{"formula": "CHCCHCCH(ads) → CHCCHCC(ads) + H(ads) on CoAl(110) with mixed Al/Co termination", "xc": "harmonic transition-state theory on optB88-vdW//rev-vdW-DF2", "remark": "the same calculation in rev-vdW-DF2 missed its lab check on barriers", "log10 of the rate constant of the forward reaction in s⁻¹ at 200 °C": 5.2, "log10 of the rate constant of the forward reaction in s⁻¹ at 300 °C": 6.6, "log10 of the rate constant of the forward reaction in s⁻¹ at 400 °C": 7.6, "log10(k_rev/s⁻¹) at 300 °C, per site at unit coverages": 5.2}
{"formula": "exit-channel complex of the gas-phase TiI₄ + Al(CH₃)₃ → Ti(CH₃)I₃ + Al(CH₃)₂I ligand exchange", "case": "calculated as a singlet", "xc": "ωB97X-D3(BJ)", "r(Al–I) for the bond made in the reaction [angstrom]": 2.63, "Mayer bond order for the aluminum–iodine bond established in the course of the reaction": 0.60}
{"formula": "bare rutile TiO2(110)", "case": "ordered monolayer of the thiol C18H38S (R-SH → RS* + H*, R = octadecyl, H* on a surface anion), surface density 3.49 molecules per nm², 2 in each cell", "xc": "rev-vdW-DF2", "remark": "sensitive to the slab's thickness; protons moved, so the layer isn't quite the equation's product", "number of gauche dihedrals in the tail chains [per cell]": 0, "average number of bonds to the surface [per molecule]": 1, "mean molecule–substrate sulfur–titanium bond distance [angstrom]": 2.62}
{"formula": "pristine copper (111) substrate", "case": "surface Cu atom (bonded to 9 Cu, and to Si of the adsorbate; level with the adsorbate-free surface's top heavy atom; one of 3 alike) beside reacted SiCl2 (split into ClSi (on Cu) and Cl (on Cu)), 1.14 nm⁻² coverage", "xc": "PBEsol ΔSCF on r2SCAN+rVV10 geometries", "remark": "its lab check passed, but had no case like this; other products may be lower", "Fermi-referenced Cu 2p3/2 XPS binding energy calibrated to a single measured peak [eV]": 933.09, "Cu 2p3/2 CLS relative to the substrate component [eV]": 0.28}